DFT results

AuSbAsCl in P3m1, No. 156 / PBE+D3(BJ) / unit-cell parameter a 3.653 angstrom / lattice parameter c 17.59 angstrom / density 7.011 g/cm³ / avg. NN distance r<sub>NN</sub> 2.533 angstrom
Er<sub>2</sub>MnGe<sub>3</sub> in Fddd, No. 70 / PBE / unit-cell parameter a 8.462 angstrom / lattice constant b 14.72 angstrom / lattice parameter c 15.39 angstrom
TaNbAl<sub>6</sub> in P4/mmm, No. 123 / PBEsol / unit-cell parameter a 3.823 angstrom / lattice parameter c 8.531 angstrom / density 5.803 g/cm³ / avg. NN distance r<sub>NN</sub> 2.703 angstrom
FePtPd<sub>2</sub> in Fm-3m, No. 225 / PBEsol / unit-cell parameter a 6.120 angstrom / density 13.44 g/cm³ / avg. NN distance r<sub>NN</sub> 2.650 angstrom / minimum first-shell distance around Fe 2.650 angstrom / maximum first-shell Fe–neighbour separation r<sub>max</sub> 2.650 angstrom
InGa<sub>3</sub>Al<sub>2</sub>P<sub>6</sub> in Pm, No. 6, +1.5% axial strain in the [010] direction / PBE / unit-cell parameter a 5.533 angstrom / lattice constant b 4.001 angstrom / lattice parameter c 11.85 angstrom / density 3.568 g/cm³ / avg. NN distance r<sub>NN</sub> 2.398 angstrom / minimum first-shell distance around In 2.536 angstrom
MgZnO<sub>2</sub> in P3m1, No. 156, ordered P3m1 structure with 17% unlike-atom pairs / PBEsol / unit-cell parameter a 3.230 angstrom / lattice parameter c 15.78 angstrom / density 4.252 g/cm³ / avg. NN distance r<sub>NN</sub> 1.973 angstrom
W<sub>2</sub>Se<sub>3</sub>Te, two-dimensional (2D) nanosheet, uniaxially strained in-plane by -1.5%, normal to a shortest lattice vector / PBEsol / unit-cell parameter a 3.333 angstrom / lattice constant b 5.659 angstrom / avg. NN distance r<sub>NN</sub> 2.544 angstrom / geometric thickness (center to center of the outermost atoms) 3.572 angstrom / minimum first-shell distance around W 2.510 angstrom / maximum first-shell W–neighbour separation r<sub>max</sub> 2.701 angstrom
Cu3PS4 in Pm, -1.6% biaxial strain in the (001) plane / r2SCAN / unit-cell parameter a 5.818 angstrom / lattice constant b 3.881 angstrom / lattice parameter c 6.072 angstrom / density 4.237 g/cm³ / avg. NN distance r<sub>NN</sub> 2.164 angstrom / minimum first-shell distance around Cu 2.211 angstrom
Y<sub>6</sub>ScAlN<sub>8</sub> in C2/m, No. 12, biaxial ε<sub>∥</sub> = +0.5%, (001) plane / PBEsol / unit-cell parameter a 21.95 angstrom / lattice constant b 3.357 angstrom / lattice parameter c 5.798 angstrom / density 5.604 g/cm³ / avg. NN distance r<sub>NN</sub> 2.345 angstrom / minimum first-shell distance around N 2.242 angstrom
In<sub>5</sub>Al<sub>2</sub>N<sub>7</sub> in C2, No. 5, biaxial ε<sub>∥</sub> = +0.8%, (001) plane / PBEsol / unit-cell parameter a 10.85 angstrom / lattice constant b 4.839 angstrom / lattice parameter c 7.506 angstrom / density 6.171 g/cm³ / avg. NN distance r<sub>NN</sub> 2.012 angstrom / minimum first-shell distance around In 2.143 angstrom
SnSi<sub>2</sub>O<sub>6</sub> in C222, No. 21, biaxial ε<sub>∥</sub> = +4.5%, (001) plane / PBEsol / unit-cell parameter a 5.476 angstrom / lattice constant b 9.972 angstrom / lattice parameter c 5.509 angstrom / density 2.990 g/cm³ / avg. NN distance r<sub>NN</sub> 1.670 angstrom / minimum first-shell distance around O 1.637 angstrom
siderite (FeCO<sub>3</sub>) / PBEsol / unit-cell parameter a 4.679 angstrom / lattice parameter c 14.87 angstrom / density 4.093 g/cm³ / avg. NN distance r<sub>NN</sub> 1.459 angstrom / minimum first-shell distance around Fe 2.110 angstrom / maximum first-shell Fe–neighbour separation r<sub>max</sub> 2.110 angstrom; vs lab value: a = 4.689, c = 15.373 Å (siderite, calcite type), density = 3.96 g/cm³ (calcite type)
CdHgTe<sub>2</sub> in R3m, No. 160 / PBEsol / unit-cell parameter a 4.604 angstrom / lattice parameter c 22.50 angstrom / density 6.853 g/cm³ / avg. NN distance r<sub>NN</sub> 2.815 angstrom
AlGaB<sub>4</sub>N<sub>6</sub> in Pm, No. 6, biaxial ε<sub>∥</sub> = -1%, (001) plane / r2SCAN / unit-cell parameter a 4.734 angstrom / lattice constant b 2.738 angstrom / lattice parameter c 6.848 angstrom / density 4.190 g/cm³ / avg. NN distance r<sub>NN</sub> 1.590 angstrom / minimum first-shell distance around N 1.502 angstrom
Mo<sub>2</sub>Se<sub>3</sub>Te in P3m1, No. 156, biaxial ε<sub>∥</sub> = +1.2%, (0001) plane / PBE+D3(BJ) / unit-cell parameter a 3.371 angstrom / lattice parameter c 25.80 angstrom / density 7.278 g/cm³ / avg. NN distance r<sub>NN</sub> 2.570 angstrom / minimum first-shell distance around Te 2.707 angstrom / maximum first-shell Te–neighbour separation r<sub>max</sub> 2.708 angstrom
SnSe, two-dimensional (2D) nanosheet / PBE / unit-cell parameter a 4.293 angstrom / lattice constant b 4.392 angstrom / avg. NN distance r<sub>NN</sub> 2.726 angstrom / geometric thickness (center to center of the outermost atoms) 2.743 angstrom